First-principles data

PBEsol ΔSCF on r²SCAN+rVV10 geometries predicts that an O atom (bonded to O, and to Ru of the surface; one of 2 alike) of intact adsorbed O3 on Ru(0001) slab with H adatoms in threefold fcc sites at full monolayer coverage (0.99 nm⁻² coverage) (remark: not checked against measurements; at best metastable, as a reacted form is lower; a bond of the surface opens) has an O 1s XPS chemical shift referenced to O bonded to O in gas-phase O3, with the work function of the surface without adsorbate added of -6.10 eV. LAK ΔSCF on r²SCAN geometries gives an O atom (neighbours Ga at 1.82 Å (which has 4 O), In at 2.11 Å (5 O), In at 2.27 Å (6 O); 2.36 Å from the defect) at interstitial H (charge -1; as H on metal; nearest metals In at 2.0 Å, Ga at 2.1 Å, In at 2.2 Å, Ga at 2.6 Å and Ga at 3.0 Å) in amorphous mixed oxide of indium, gallium and zinc in the atomic proportions 2:2:1 (remark: not checked against measurements; a learned potential made the glass; usually not the lowest form at this charge; without the cell's charged background, about 0.2 eV higher per unit of positive charge) an E_B(O 1s) − ⟨E_B(O 1s, defect-free film)⟩ of -0.42 eV. r²SCAN ΔSCF gives an O atom (of a hydroxyl; neighbours Ga at 1.92 Å (which has 4 O), In at 2.22 Å (6 O); H at 0.975 Å; 0.97 Å from the defect) at interstitial H (charge -1; as a hydroxyl; nearest metals Ga at 2.4 Å, Zn at 2.7 Å, In at 2.7 Å, Ga at 2.9 Å and Ga at 3.0 Å) in a-InGaZnO4 (remark: a learned potential made the glass; metals trap two of the electrons, and in HSE06 such forms are almost never as stable as charge +1; includes a lasting rearrangement of the glass; without the cell's charged background, about 0.2 eV higher per unit of positive charge) an E_B(O 1s) − ⟨E_B(O 1s, defect-free film)⟩ of 1.52 eV. PBEsol ΔSCF on HSE06 geometries predicts that an O atom (bonded to 2 Si at 1.69 to 1.70 Å and 1 Hf at 2.32 Å; 6.4 Å from the defect's centre; 0.6 Å into the amorphous SiO2 from the interface) at interstitial H (charge +1; 0.4 Å into the amorphous SiO2 from the interface) in a stack of monoclinic HfO2(001) slab supported on non-crystalline SiO2 (remark: atoms' shifts narrowly missed their lab check; one small model of the interface) has an O 1s core-level shift relative to the same atom in the defect-free structure of 0.18 eV, an O 1s chemical shift due to initial-state effects, relative to the same atom in the defect-free system of 0.18 eV and an O 1s ΔBE, final-state part (with defect minus without, same atom) of 0.00 eV. r²SCAN ΔSCF predicts that an O atom (neighbours Zn at 1.94 Å (which has 4 O), Zn at 2.10 Å (5 O), In at 2.18 Å (5 O), In at 2.30 Å (6 O)) in amorphous mixed oxide of indium, gallium and zinc in the atomic proportions 1:1:2 (pristine, quenched model 3) (remark: not checked against measurements; a learned potential made the glass) has an E_B(O 1s) − ⟨E_B(O 1s, defect-free film)⟩ of -0.15 eV. r²SCAN ΔSCF predicts that an O atom (neighbours Zn at 1.97 Å (which has 4 O), Zn at 2.00 Å (4 O), Zn at 2.05 Å (4 O), Zn at 2.16 Å (4 O); 1.97 Å from the defect) at an O vacancy (charge +2; the missing O was bonded to 2 In and 2 Zn; nearest metals Zn at 1.8 Å, Zn at 2.4 Å, In at 2.6 Å, Zn at 2.6 Å and In at 2.7 Å) in amorphous In-Zn oxide (In:Zn = 1:3) (remark: not checked against measurements; a learned potential made the glass; without the cell's charged background, about 0.2 eV higher per unit of positive charge) has an E_B(O 1s) − ⟨E_B(O 1s, defect-free film)⟩ of 0.59 eV. LAK ΔSCF on r²SCAN geometries predicts that an O atom (of a hydroxyl; neighbours Ga at 1.86 Å (which has 4 O), Zn at 1.91 Å (4 O); H at 1.005 Å; 1.0 Å from the defect) at interstitial H (charge +1; as a hydroxyl; nearest metals Zn at 2.4 Å, Ga at 2.5 Å, Zn at 2.6 Å, Zn at 2.8 Å and Zn at 2.9 Å) in amorphous mixed oxide of indium, gallium and zinc in the atomic proportions 1:3:6 (remark: a learned potential made the glass; without the cell's charged background, about 0.2 eV higher per unit of positive charge) has an E_B(O 1s) − ⟨E_B(O 1s, defect-free film)⟩ of 1.54 eV. HSE06 ΔSCF gives an O atom (bonded to 3 Al at 1.76 to 2.04 Å; 1.5 Å into the amorphous Al2O3 from the interface) in a stack of Al2O3/Ge(001) stack (remark: atoms' shifts narrowly missed their lab check; one small model of the interface) an O 1s core-electron binding energy shift (ΔCEBE), with the a-Al2O3 interior average set to zero of -0.95 eV. HSE06 ΔSCF on r²SCAN geometries gives interstitial H neighboring F at the O position in cubic scandium(III) oxide (Ia-3) (charge 0, atom: O with 4 Sc at 2.03 to 2.18 Å, 4.2 Å from the defect) (remark: such values missed their lab check) a ΔE_B(O 1s) relative to the perfect crystal of 0.26 eV. HSE06 ΔSCF on r²SCAN+rVV10 geometries predicts that an O atom (in C7H6O; bonded to C, and to Si of the surface) of reacted benzaldehyde (inserted into a surface Si-O bond) on dehydrated amorphous SiO2 surface exposing strained silicon atoms and bearing 1.4 free OH groups per square nanometer (0.69 nm⁻² coverage) (remark: not checked against measurements; one small patch, and a learned potential made the glass; the surface is metastable, as it has a lower form; other products may be lower) has a core-level O 1s binding-energy shift (relative to O bonded to C in gaseous benzaldehyde) of 0.59 eV. HSE06 ΔSCF on HSE06+D3(BJ) geometries predicts that an O atom (bonded to 3 Hf at 1.98 to 2.23 Å; 1.4 Å from the defect's centre; 4.5 Å into the amorphous HfO2 from the interface) at interstitial H (charge +1; 3.7 Å into the amorphous HfO2 from the interface) in a stack of amorphous HfO2/monolayer MoS2 stack (remark: atoms' shifts narrowly missed their lab check; one small model of the interface) has an O 1s core-level shift relative to the same atom in the defect-free structure of 0.58 eV. PBEsol ΔSCF on HSE06 geometries gives an O atom (bonded to 2 Si at 1.61 to 1.72 Å with an angle of 159°; 1.7 Å from the defect's centre; 0.1 Å into the amorphous SiO2 from the Si/SiO2 interface at the channel's upper face) at a Si dangling bond (backed by two Si and one O) (charge -1; 0.2 Å into the Si from the Si/SiO2 interface at the channel's upper face) in a stack of HfO2/SiO2 on Si(001) (model 2) (remark: atoms' shifts narrowly missed their lab check; one small model of the interface) a shift in the oxygen 1s binding energy from its average in the interior of the amorphous SiO2 on the channel's upper face in the structure without the defect of -2.07 eV, an initial-state part of the O 1s shift (relative to the mean line inside the amorphous SiO2 on the channel's upper face without the defect) of -0.85 eV and a final-state (screening) part of the O 1s shift (relative to the mean line inside the amorphous SiO2 on the channel's upper face without the defect) of -1.22 eV. r²SCAN ΔSCF on HSE06 geometries gives an O atom (bonded to 2 Si at 1.62 to 1.64 Å with an angle of 140°; 2.6 Å from the defect's centre; 5.1 Å into the amorphous SiO2 from the interface) at an O vacancy (charge 0; 5.6 Å into the amorphous SiO2 from the interface) in a stack of SiO2/Si(111) stack (remark: atoms' shifts narrowly missed their lab check; one small model of the interface) an O 1s core-level shift relative to the same atom in the defect-free structure of -0.33 eV. LAK ΔSCF on r²SCAN geometries gives an O atom (of a hydroxyl; neighbours Ga at 1.92 Å (which has 5 O), Zn at 2.07 Å (5 O); H at 0.971 Å; 0.97 Å from the defect) at interstitial H (charge -1; as a hydroxyl; nearest metals Ga at 2.4 Å, Zn at 2.5 Å, Zn at 2.5 Å, In at 2.6 Å and Ga at 2.8 Å) in amorphous mixed oxide of indium, gallium and zinc in the atomic proportions 1:2:1 (remark: a learned potential made the glass; metals trap two of the electrons, and in HSE06 such forms are almost never as stable as charge +1; without the cell's charged background, about 0.2 eV higher per unit of positive charge) an E_B(O 1s) − ⟨E_B(O 1s, defect-free film)⟩ of 1.44 eV. r²SCAN ΔSCF predicts that an O atom (neighbours Zn at 1.95 Å (which has 4 O), In at 2.09 Å (6 O), In at 2.16 Å (6 O), In at 2.26 Å (6 O)) in amorphous In-Ga-Zn oxide (In:Ga:Zn = 2:1:2) (defect-free, quenched sample 2) (remark: not checked against measurements; a learned potential made the glass) has an E_B(O 1s) − ⟨E_B(O 1s, defect-free film)⟩ of -0.06 eV. r²SCAN ΔSCF on HSE06 geometries gives an O atom (bonded to 1 H at 0.98 Å, 1 Ga at 1.86 Å and 1 In at 2.10 Å; bonded to the added H; 1.3 Å into the amorphous InGaZnO4 from the interface) at an O vacancy with added 2 H (charge +4; 0.8 Å into the amorphous SiO2 from the interface) in a stack of SiO2 on InGaZnO4 (both amorphous) (remark: atoms' shifts narrowly missed their lab check; one small model of the interface; includes a wider rearrangement of the stack; the passivant doesn't stay bonded at the defect) an E_B − ⟨E_B⟩ for O 1s (average taken inside the amorphous InGaZnO4 without the defect) of 2.50 eV. r²SCAN ΔSCF predicts that Cu on Zn's site next to F on O's site in wurtzite ZnO (P63mc) (charge 0, atom: O with 3 Zn at 1.93 to 1.94 Å and 1 Cu at 2.18 Å, 2.2 Å from the defect) (remark: such values missed their lab check) has a ΔE_B(O 1s) relative to the perfect crystal of -0.62 eV, an initial-state term of ΔE_B(O 1s) (defective minus perfect crystal) of -0.48 eV and a final-state contribution to the O 1s core-level shift relative to the perfect crystal of -0.14 eV. r²SCAN ΔSCF predicts that interstitial Au in alpha-Al2O3 (R-3c) (charge +1, atom: O with 3 Al at 1.77 to 1.87 Å, 1 Au at 2.03 Å and 1 O at 2.29 Å, 2.0 Å from the defect) (remark: such values missed their lab check) has a ΔE_B(O 1s) relative to the perfect crystal of -0.43 eV, an initial-state term of ΔE_B(O 1s) (defective minus perfect crystal) of -0.12 eV and a final-state contribution to the O 1s core-level shift relative to the perfect crystal of -0.31 eV. PBEsol ΔSCF on r²SCAN geometries predicts that an O atom (bonded to 1 Nb at 2.04 Å and 3 Mo at 2.09 to 2.16 Å; bonded to the added Nb; 1.3 Å outside the electrode's outer plane) at Nb on Al's site (2.1 Å into the amorphous Al2O3 from the electrode's outer plane) in a stack of Mo(110)–amorphous Al2O3–Mo(110) junction with O added at an areal density of 6.2 nm⁻² (remark: atoms' shifts narrowly missed their lab check; one small model of the interface; the stack has a lower, rebuilt form) has an O 1s core-level shift relative to the same atom in the defect-free structure of 0.22 eV, an O 1s chemical shift due to initial-state effects, relative to the same atom in the defect-free system of 0.50 eV and an O 1s ΔBE, final-state part (with defect minus without, same atom) of -0.28 eV. PBEsol ΔSCF on HSE06 geometries gives an O atom (bonded to 3 Al at 1.75 to 1.97 Å; 5.6 Å into the amorphous Al2O3 from the interface) in a stack of Al2O3 on InGa3Zn2O8 (both amorphous) (remark: atoms' shifts narrowly missed their lab check; one small model of the interface; includes this model's interface dipole) an O 1s core-electron binding energy shift (ΔCEBE), with the a-InGa3Zn2O8 interior average set to zero of 0.20 eV, an initial-state contribution to the O 1s core-level shift relative to the mean line inside the amorphous InGa3Zn2O8 of -0.97 eV and a final-state contribution to the O 1s core-level shift relative to the mean line inside the amorphous InGa3Zn2O8 of 1.17 eV. PBEsol ΔSCF on r²SCAN+rVV10 geometries predicts that an O atom (bonded to C, and to Si of the surface) of intact adsorbed acetylacetone (enol) on bare Si(100), with buckled dimers (p(2×2)) (coverage 0.85 per nm²) (remark: not checked against measurements; at best metastable, as a reacted form is lower) has an O 1s core-electron binding energy (CEBE) shift referenced to O attached to C in an isolated Hacac molecule of -0.33 eV. PBEsol ΔSCF on r²SCAN+rVV10 geometries predicts that an O atom (bonded to C, and to Si of the surface; accepting an H bond from O) of intact adsorbed hexafluoroacetylacetone (enol) on bare NiSi(010), in the setting Pnma, whose b is the shortest axis (coverage 0.89 per nm²) (remark: not checked against measurements; the thin slab distorts; the surface is metastable, as it has a lower form) has a core-level O 1s binding-energy shift (relative to O bonded to C in gaseous Hhfac, after adding the adsorbate-free surface's work function) of -1.79 eV. HSE06 ΔSCF on r²SCAN geometries predicts that an O atom (of a hydroxyl; neighbours In at 2.17 Å (which has 5 O), In at 2.29 Å (6 O), In at 2.37 Å (6 O); H at 0.986 Å; 0.99 Å from the defect) at interstitial H (charge +1; as a hydroxyl; nearest metals In at 2.5 Å, Ga at 2.7 Å, In at 2.7 Å, In at 2.8 Å and In at 3.1 Å) in amorphous mixed oxide of indium, gallium and zinc in the atomic proportions 2:1:1 (remark: a learned potential made the glass; without the cell's charged background, about 0.2 eV higher per unit of positive charge) has an E_B(O 1s) − ⟨E_B(O 1s, defect-free film)⟩ of 1.74 eV. r²SCAN ΔSCF gives Al on Sn's site next to Ta on Sn's site in rutile SnO2 (P42/mnm) (charge 0, atom: O with 1 Ta at 1.95 Å, 1 Al at 2.08 Å and 1 Sn at 2.10 Å, 1.9 Å from the defect) (remark: such values missed their lab check) a ΔE_B(O 1s) relative to the perfect crystal of 0.05 eV, an initial-state term of ΔE_B(O 1s) (defective minus perfect crystal) of 0.13 eV and a final-state contribution to the O 1s core-level shift relative to the perfect crystal of -0.08 eV.